DFT results

r2SCAN+rVV10 predicts that C12H15ClO3S (space group C2) has a hole mass (along a) of 3.8 m_e, a hole mass (along b) of 4.3 m_e and a hole mass (normal to the ab plane) of 47 m_e.

r2SCAN+rVV10 gives C7H6AuCl3N2 (space group Cc) a hole mass (at 2° from c) of 2.5 m_e, a hole mass (along b) of 19 m_e and a hole mass (at 2° from the normal to the bc plane) of 37 m_e.

r2SCAN+rVV10 predicts that SrSn2S4 (space group Pnma) has a hole mass (along a) of 1.2 m_e, a hole mass (along b) of 2.5 m_e and a hole mass (along c) of 2.7 m_e.

DFT (r2SCAN) predicts that K2Mo4O13 (space group P-1) has a hole mass (at 15° from [111]) of 22 m_e, a hole mass (at 6° from b) of 30 m_e and a hole mass (at 16° from [10−1]) of 48 m_e.